Computed values

- zinc-blende BP (F-43m), +1.5% biaxial strain in the (110) plane: r²SCAN harmonic mean of the directional hole effective masses 0.271 m_0, strain energy per atom 7.000 meV atom⁻¹, average in-plane stress (σxx + σyy)/2 (tensile > 0) 6.422 GPa
- intermetallic TiWMoNi (No. 216): EAM (force field) (remark: without LO-TO splitting) highest phonon wavenumber at q = 0 (without LO–TO splitting) 272 1/cm
- TaSiC2 (R3m): GGA-PBEsol elastic-constant Debye temperature TD 493.9 K
- intermetallic Pt3Ni2 (No. 164), on the lattice of Al3Ni2: GGA-PBE DOS near EF (about ±0.2 eV) 1.766 states/eV per atom